DFT results

[PBEsol] As3Yb4 (space group #220), neutral H_i defect, calculated in a cell of 28 atoms: mean density of states in a window of roughly ±0.4 eV centred on E_F = 0.544 states/eV per atom
[PBEsol] HfZr2 (space group #189): mean density of states in a window of roughly ±0.4 eV centred on E_F = 1.097 states/eV per atom